Computed values

[DFT-r2SCAN] rhombohedral CdAgF₃ in R3c, no. 161: net magnetic moment = 0.00 μB per atom
[DFT-r2SCAN] tetragonal Ti₂Sb in I4/mmm, no. 139, (0 0 1)-oriented surface: surface energy = 0.96 J/m²
[DFT-r2SCAN] cubic SnRhRuLu in F-43m, no. 216: density = 12.06 g/cm³, energy above competing phases = -23 meV/atom, cohesive energy = 5.55 eV/atom, states at Fermi level = 0.12 per eV per atom
[DFT-r2SCAN] tetragonal Mn₃Si in I4/mmm, no. 139: shear modulus = 101 GPa, Young's modulus = 247 GPa
[DFT-r2SCAN] Ce2Co3Si5 in Ibam (remark: the magnetic order is undecided): net magnetic moment = 0.00 μB per atom
[r2SCAN+rVV10] Ge2Sb2Te5 in P3m1: density = 6.31 g/cm³, energy above competing phases = 9 meV/atom, cohesive energy = 3.00 eV/atom, states at Fermi level = 0.00 per eV per atom [lab value: Ge2Sb2Te5 (phase not stated): density = 6.15 g/cm³ (approximate)]
[DFT-r2SCAN] tetragonal FeUAs₂ in P4/nmm, no. 129: net magnetic moment = 0.00 μB per atom
[DFT-r2SCAN] tetragonal LaAsS in P4/nmm, no. 129: volume = 23.8 Å³ per atom